Computed values

Q: What does scalar-relativistic CCSD(T) give for the V + As system (two neutral atoms in free space) (lowest-energy electronic solution found, head-on encounter, energy as E_CM) (remark: not checked against measurements)?
A: The turning-point distance for a collision energy of 1 eV is 1.752 Å, the turning-point distance for a collision energy of 3 eV is 1.667 Å, the turning-point distance for a collision energy of 10 eV is 1.501 Å, the turning-point distance for a collision energy of 30 eV is 1.275 Å, the turning-point distance for a collision energy of 100 eV is 1.015 Å and the turning-point distance for a collision energy of 300 eV is 0.773 Å.

Task: estimate the r2SCAN+rVV10 result for an Ir adatom on Cu(110) (remark: the adatom is metastable, as it's lower once it enters or rearranges the surface).
Answer: nearest-neighbour distance to Cu at the preferred adsorption site 2.41 Å, height above the topmost atom of the clean surface at the most stable adsorption site 1.15 Å, atoms-in-molecules (AIM) charge at the lowest-energy site -0.56 e and absolute value of the Hirshfeld-projected spin moment on the adatom, most stable site 0.00 μB